DFT results

monoclinic ordered BaI$_{0.25}$Cl$_{1.75}$ [Pm] | r2SCAN meta-GGA | Voigt–Reuss–Hill shear modulus: 12.88 GPa | Hill-averaged Young's modulus: 34.17 GPa | largest normal-mode wavenumber at the simulation cell's Brillouin-zone center: 199.2 cm⁻¹ | excess enthalpy over a mechanical mixture of Pnma BaCl$_2$ and Pnma BaI$_2$: 3.348 meV atom⁻¹ | VRH Poisson's ratio: 0.327 | longitudinal sound velocity v$_l$ (polycrystalline): 3.489 km s⁻¹
WSSe, V$_{\mathrm{Se}}^{0}$ defect in a sheet, 36-atom cell | HSE06@PBE (remark: doubtful) | conduction band minimum below the vacuum level: 3.57 eV
Al4Zr2C5 [R-3m], Cd substituting for Al (site 2 of 2), 8.33% Cd | r2SCAN meta-GGA | length of lattice vector a: 3.360 Å | unit-cell edge length c: 41.41 Å | average of the 4 shortest interatomic distances from the doping site: 2.281 Å | volume change per atom: 2.143 %
GeSb$_2$Te$_4$, Pb$_{\mathrm{Sb}}$ defect (site 2 of 2) in a sheet, 12.5% Pb | DFT-LDA (remark: doubtful) | total magnetic moment per cell: 0.002 Bohr magnetons | largest local magnetic moment (spin contribution): 0.000 Bohr magnetons
Sr4MoWCr2O12 [I4/mmm] | DFT-LDA (remark: not the ground state) | V/N: 11.5 Å^3/atom
α-quartz SiO$_2$ [P3$_2$21], (0001) surface, 7.3 Å film | PBE+D3(BJ) | conduction band minimum below the vacuum level: 4.82 eV; vs experiment: SiO2 (amorphous): electron affinity 0.9 eV (300 K, approximate)
AlGa$_5$Te$_5$Se, freestanding sheet | PBEsol+D3 | ionization potential (IP): 4.99 eV
Ta6C2N [P312], neutral N interstitial, 27-atom cell | DFT (PBE) | DOS near E$_F$ (about ±0.4 eV): 0.375 states/eV per atom
cubic Rb$_4$MoS$_4$ [P$\bar{4}$3m] | PET-OMat-S (machine-learned potential) | Voigt–Reuss–Hill shear modulus: 7.25 GPa | Hill-averaged Young's modulus: 18.31 GPa | elastic constant C$_{11}$: 24.20 GPa | elastic constant C$_{12}$: 7.26 GPa | elastic constant C$_{44}$: 6.53 GPa | VRH Poisson's ratio: 0.264
NbVN2 [P-6m2] | DFT (PBE) | DOS near E$_F$ (about ±0.2 eV): 0.152 states/eV per atom | average v$_F$: 2.406 10⁵ m/s
rhombohedral Li$_4$AuCuSb$_2$ [R3m] | HSE06+D3(BJ) | calculated direct band gap: 0.627 eV
monoclinic ordered Zr$_{0.5}$Hf$_{0.5}$O$_2$ [P2/c], (0 0 1) surface, 5.3 Å film | DFT (PBEsol) | mean nearest-neighbour (NN) spacing: 2.047 Å | distance between the top and bottom atomic planes of the slab: 3.655 Å | closest atom–atom distance: 2.029 Å
MnSeO4 [Cmcm] | DFT (PBEsol) (remark: not the ground state) | largest local magnetic moment (spin contribution): 3.991 Bohr magnetons; vs experiment: ordered moment 4.76 μB (α, NiSO4 type, for Mn, 5 K, neutron diffraction)
PbSiGe2 [Cm], (010) surface, 10.5 Å film | DFT (PBE) | conduction band minimum below the vacuum level: 4.51 eV
monoclinic Se$_5$S [C2], V$_{\mathrm{Se}}^{0}$ defect (site 3 of 3), 36-atom cell, Se-rich | DFT-LDA (remark: doubtful: it includes the strain energy of another functional's geometry) | defect formation energy: 1.47 eV
rutile ZnF$_2$ [P4$_2$/mnm], F$_{\mathrm{i}}^{0}$ defect, 24-atom cell | r2SCAN+D3(BJ) | total magnetic moment per cell: 1 Bohr magnetons | largest local magnetic moment (spin contribution): 0.460 Bohr magnetons
BiSbSTe2 [R3m], sheet, 2 layers | PBE+D3(BJ) | cleavage energy E$_{cl}$: 0.53 J/m2
trigonal In$_3$P$_2$As [P3m1], (11$\bar{2}$0) surface, 8.5 Å film | PBE+D3(BJ) | ionization potential (IP): 5.00 eV
rhombohedral ZrWC$_2$ [R$\bar{3}$m], Hf$_{\mathrm{Zr}}$ defect, 1 in 7 | DFT-LDA (remark: doubtful: it includes the strain energy of another functional's geometry) | substitution energy: -0.17 eV
stannite Cu$_2$ZnSnS$_4$, V$_{\mathrm{Cu}}^{0}$ defect, 32-atom cell | r2SCAN meta-GGA | average outward displacement of the defect's nearest neighbors: -0.043 Å | maximum atomic displacement in the host lattice: 0.061 Å
orthorhombic Sc$_3$CoC$_4$ [Immm], (1 0 0) surface, 6.8 Å film | DFT (PBEsol) | mean nearest-neighbour (NN) spacing: 1.812 Å | distance between the top and bottom atomic planes of the slab: 5.281 Å | closest atom–atom distance: 1.355 Å
monoclinic ordered Hf$_{1.5}$Zr$_{1.5}$N$_2$O$_3$ [Cm] | DFT (PBE) | length of lattice vector a: 10.59 Å | lattice constant b: 4.065 Å | unit-cell edge length c: 10.66 Å
monoclinic ordered NiCl$_{1.5}$Br$_{0.5}$ [C2/m], freestanding sheet, 1 layer | DFT (PBE) (remark: doubtful: it includes the strain energy of another functional's geometry) | formation energy from the elements: -0.70 eV per atom
Cd2AsI [P3m1], sheet, 2 layers | PBE+D3(BJ) (remark: doubtful) | vacuum work function: 3.97 eV